Computed values

1. pyrite-type SiN₂, fluorine dopant on a nitrogen site, site fraction 1/16: HSE06 lattice parameter a 4.447 Å, avg. dopant–NN distance 1.906 Å, change in average atomic volume 1.871 %
2. CdZn3S3Se (P3m1), Hg substituting for Cd (next to 4 S), 1 in 8: DD-r2SCANH calculated widest gap in the density of states around E_F 2.241 eV, calculated E_gap (HOMO-LUMO) 2.241 eV
3. MnFe2Al (I4/mmm), W substituting for Fe, 1 in 16: PBEsol (remark: doubtful: the moment doesn't fit the electron count, so bands are partly filled on this k-mesh) net spin magnetisation per cell 0.885 Bohr magnetons, highest spin moment of any atom 2.179 Bohr magnetons
4. I2 O1 Ta1, neutral iodine vacancy (site 1 of 2) in a sheet, 32-site supercell, all Δμ = 0 relative to the elemental phases: HSE06 (remark: doubtful: it includes the strain energy of another functional's geometry) formation enthalpy 2.9 eV